Formula & Case & Functional & Remark & Indium 3d core-level binding energy minus its mean value in the film without defects [eV] \\
\hline
amorphous InGaZnO4 (cooled at 3 K/ps) & In atom (neighbours O at 2.05, 2.15, 2.16, 2.21, 2.22 and 2.25 Å; nearest metal Ga at 3.01 Å), defect-free, quenched sample 4 & HSE06 ΔSCF on r2SCAN geometries & not checked against measurements; a learned potential made the glass & -0.08 \\